r2SCAN gives Au1 Pd3 Sn4 Sr2 (P-4m2, no. 115) an imaginary part of the interband dielectric function at 3 eV of 4.8 and an imaginary part of the interband dielectric function at 5 eV of 6.5.

r2SCAN gives Al1 Cu2 Zr2 (Cmmm, no. 65) a stiffness coefficient c44 of 48.5 GPa, a stiffness coefficient c55 of 52.0 GPa and a stiffness coefficient c66 of 82.6 GPa.